{"formula": "Mo", "sg": "Im-3m", "case": "C-O pair (interstitial C and interstitial O), 108-site supercell, 3.79 Å apart, sharing 1 host neighbour, C beside 6 Mo, O beside 5 Mo", "xc": "RPBE on rescaled r²SCAN geometries", "remark": "not checked against measurements; the interaction reaches far, so further shells and periodic images may matter", "E_b (positive if bound) [eV]": 0.421}
{"formula": "tetragonal CuAl2", "sg": "I4/mcm, tetragonal", "case": "Mn-Mn pair (Mn on Cu's site), θ-type cell of 96 sites, r = 4.84 Å (site-to-site 4.79 Å), 1 common host neighbour, ↑↓ moments", "xc": "PBEsol on rescaled r²SCAN geometries", "remark": "not checked against measurements; the functionals find different magnetic states", "E_b (positive if bound) [eV]": -0.044}
{"formula": "hexagonal Ru", "sg": "P6_3/mmc, hexagonal", "case": "Si-C pair (Si on Ru's site and interstitial C), 96 atoms in the defect-free supercell", "xc": "RPBE on rescaled r²SCAN geometries", "remark": "not checked against measurements; the interaction reaches far, so further shells and periodic images may matter", "binding energy E_b in the most energetically favorable arrangement identified (positive values indicate attraction) [eV]": 0.115}
{"formula": "Cu", "sg": "Fm-3m", "case": "Ti-F pair (Ti on Cu's site and F on Cu's site), 108-site supercell", "xc": "r²SCAN", "remark": "this method missed its lab check on indium's pairs in Cu and Ag", "binding energy E_b in the most energetically favorable arrangement identified (positive values indicate attraction) [eV]": 0.798}